At the PET-OMat-S (machine-learned potential) level, Ga₃AlAsBi₃ in Pmm2 shows a VRH shear modulus G of 22.97 GPa, an E_VRH of 57.74 GPa, a Hill-averaged Poisson ratio of 0.257, an aggregate compressional wave velocity VP of 3.336 km/s, a transverse elastic wave velocity in the polycrystal of 1.909 km/s and a Debye temperature from elastic constants of 201.2 K.

At the SevenNet-l3i5 (machine-learned potential) level, Hf2MnRh in P4/mmm shows a VRH shear modulus G of 17.29 GPa, an E_VRH of 49.97 GPa, a stiffness matrix element C11 of 188.2 GPa, a stiffness matrix element C12 of 140.7 GPa, a stiffness matrix element C13 of 129.6 GPa and a stiffness matrix element C33 of 186.7 GPa.

According to MACE-MPA-0 (machine-learned potential), the potassium yttrium niobium oxide KY₂NbO₆ in C2/m has a VRH shear modulus G of 45.93 GPa, an E_VRH of 119.0 GPa, a Hill-averaged Poisson ratio of 0.296, an aggregate compressional wave velocity VP of 5.849 km/s, a transverse elastic wave velocity in the polycrystal of 3.149 km/s and a Debye temperature from elastic constants of 428.8 K.

According to PBEsol, the calcium gold phosphide Ca₂AuP in Fm3̄m has a VRH shear modulus G of 35.47 GPa, an E_VRH of 89.11 GPa, a stiffness matrix element C11 of 131.2 GPa, a stiffness matrix element C12 of 25.73 GPa and a stiffness matrix element C44 of 27.07 GPa.

At the rVV10 level, SrGe₂I₆ in C2/m shows a VRH shear modulus G of 7.48 GPa, an E_VRH of 19.58 GPa and a Hill-averaged Poisson ratio of 0.309.

According to PET-OMat-S (machine-learned potential), the scandium yttrium nitride Sc₂YN₃ in Cmcm has a VRH shear modulus G of 133.2 GPa, an E_VRH of 317.9 GPa, a Hill-averaged Poisson ratio of 0.194, an aggregate compressional wave velocity VP of 8.523 km/s, a transverse elastic wave velocity in the polycrystal of 5.252 km/s and a Debye temperature from elastic constants of 740.2 K.

According to PBEsol, LaCu₂BiO₂S₂ in P4mm has a VRH shear modulus G of 40.25 GPa, an E_VRH of 105.6 GPa, a stiffness matrix element C11 of 177.8 GPa, a stiffness matrix element C12 of 61.66 GPa and a stiffness matrix element C13 of 66.57 GPa.

According to MACE-MPA-0 (machine-learned potential), Ga₃AlSbAs₃ in Amm2 has a VRH shear modulus G of 28.08 GPa, an E_VRH of 72.40 GPa, a highest Gamma-point phonon wavenumber of the calculated cell of 333.6 cm^-1, an alloy formation enthalpy from the Amm2 parent compounds Ga₃AlSb₄ and Ga₃AlAs₄ of 32.47 meV per atom, a Hill-averaged Poisson ratio of 0.289 and a hardness (Vickers, empirical estimate) of 4.240 GPa.